PBEsol predicts that MnPtNi4 in P2/m has a K0 of 221 GPa.
PBEsol+SOC predicts that Cr substituting for Bi in Bi2Si3O9 in P63/m (1 in 4) has a net spin magnetic moment per cell of 2.998 μ_B, a maximum spin magnetic moment on a single atom of 2.758 μ_B and a largest orbital moment magnitude on any atom of 0.058 μ_B.
PBEsol predicts that monoclinic MgZn2Al3Sb3Te3 in Cm has a theoretical density of 4.615 g cm⁻³, an average nearest-neighbour interatomic distance of 2.648 angstrom, an a-axis lattice constant of 7.562 angstrom, a lattice parameter b of 13.11 angstrom, a cell length c of 7.576 angstrom and a β angle of the conventional unit cell of 109.4 degrees.
PET-OMat-S+D3(BJ) (machine-learned potential) gives monoclinic W3Se4STe in Cm a K0 of 56 GPa.
HSE06 gives orthorhombic Hf2NbPd15Si3 in Cmmm a theoretical energy gap of 0.00 eV.
r2SCAN predicts that the neutral Zn_i defect in tetragonal BaZn3Ga in I4mm (25-atom cell) has a largest atomic shift in the host crystal of 0.653 angstrom.
HSE06 predicts that antifluorite Rb2O has a theoretical energy gap of 2.64 eV.
HSE06 gives the (0 1 0) face of orthorhombic CdTe in Pnma (9.5 Å film) an average nearest-neighbour interatomic distance of 2.792 angstrom, a slab thickness d between the centres of the outermost atoms of 7.737 angstrom and a shortest nearest-neighbor distance of 2.731 angstrom.
r2SCAN predicts that a neutral Rb vacancy (12-fold site) in Rb3CoH6 in Fm-3m (40-atom cell) has a net spin magnetic moment per cell of 1 μ_B and a maximum spin magnetic moment on a single atom of 0.285 μ_B.
r2SCAN predicts that the neutral Sn_Sb defect in cubic Cu4SnSb in F-43m (24-atom cell, from the pure elements) has a formation enthalpy of -0.31 eV.
HSE06 predicts that Ir substituting for Al in delafossite CuAlO2 in R-3m (1 in 7) has an a-axis lattice constant of 2.894 angstrom, a cell length c of 16.96 angstrom, a ⟨d⟩ from the doped site to its 6 NNs of 2.042 angstrom and a volume change per atom of 2.923 %.
r2SCAN predicts that V substituting for Zr in rock-salt ZrN in Fm-3m (6.25% V) has an average DOS within approximately ±0.4 eV of the Fermi level of 0.343 states/eV per atom, a net spin magnetic moment per cell of 0.000 μ_B and a maximum spin magnetic moment on a single atom of 0.000 μ_B.
PBEsol predicts that tetragonal ScU3Cu8Si8 in I4mm has an atomic volume of 15.0 Å³ per atom.
PBEsol predicts that tetragonal Pu2Ni2In in P4/mbm (remark: not the ground state) has an atomic volume of 18.9 Å³ per atom.
r2SCAN+rVV10 gives tetragonal Ni4Au3 in I4/mmm an average DOS within approximately ±0.2 eV of the Fermi level of 0.781 states/eV per atom, a degree of spin polarisation around EF of -59.87 % and a maximum spin magnetic moment on a single atom of 0.752 μ_B.
MS2 gives hexagonal Sc3Sn4Si in P-6 (remark: doubtful: it includes the strain energy of another functional's geometry) a mixing enthalpy with respect to P-62m Sc3Si5 and P-62m Sc3Sn5 of 19.36 meV/atom.
r2SCAN gives hexagonal PuCl3 in P6_3/m a maximum spin magnetic moment on a single atom of 5.005 μ_B.
PBEsol predicts that the (0 0 1) face of orthorhombic RhPt3In in Cmcm (5.9 Å film) has an electron work function of 5.20 eV.
PBEsol predicts that the neutral V_Pd defect in monoclinic CaMg11Pd in C2/m (52-atom cell) has an average DOS within approximately ±0.4 eV of the Fermi level of 0.494 states/eV per atom.
WC gives orthorhombic Lu2Cu2SrPbSe6 in Amm2 an atomic volume of 23.0 Å³ per atom.
PBEsol gives the (1 0 1) face of tetragonal EuFe2P2 in I4/mmm (7.1 Å film) a surface energy per unit area of 2.02 J/m².
SevenNet-0 (machine-learned potential) gives a neutral C interstitial in CrRh2Co in I4/mmm (32-atom cell, from the pure elements) a formation enthalpy of 0.16 eV.
LDA predicts that monoclinic Cu4In2SnSb in Pm has an average DOS within approximately ±0.4 eV of the Fermi level of 0.333 states/eV per atom.
MGGAC predicts that the (1 0 0) face of monoclinic WTiSiGe3 in C2 (8.4 Å film) has an electron work function of 4.71 eV.
rev-vdW-DF2 predicts that monoclinic InSe in C2/m has an atomic volume of 30.1 Å³ per atom.
HSE06 gives the neutral Ti_i defect in orthorhombic Sc14HfTi in Amm2 (32-atom cell, from the pure elements) (remark: doubtful: it includes the strain energy of another functional's geometry) a formation enthalpy of 0.95 eV.
PBEsol predicts that the Zr_Y defect (10-fold site) in monoclinic Y2NiGe6 in Pm (1 in 8) has an average DOS within approximately ±0.4 eV of the Fermi level of 0.263 states/eV per atom.
r2SCAN predicts that the neutral V_In defect in rhombohedral Ti3InS6 in R-3 (40-atom cell) has an average DOS within approximately ±0.4 eV of the Fermi level of 0.377 states/eV per atom.
BEEF-vdW predicts that triclinic W4Mo4CoNi in P1 has a magnetic moment of 0.18 Bohr magnetons per atom.
GFN1-xTB (tight binding) gives the neutral V_Ge defect (site 2 of 3) in orthorhombic Si6CGe5 in C222 (24-atom cell) a theoretical HOMO-LUMO energy gap ΔEHL of 0.000 eV.
PBEsol predicts that Br substituting for C (4-fold site) in Al6C3N2 in R-3m (1 in 9) has an a-axis lattice constant of 3.302 angstrom, a cell length c of 40.88 angstrom, a ⟨d⟩ from the doped site to its 4 NNs of 2.524 angstrom and a volume change per atom of 3.978 %.
r2SCAN predicts that BaSrAu6Ga4 in P6/mmm has an atomic volume of 21.1 Å³ per atom.